First-principles data

With HSE06, we obtain for Al8CoPtNi2 [C2/m] a ΔEf of -0.45 eV atom⁻¹.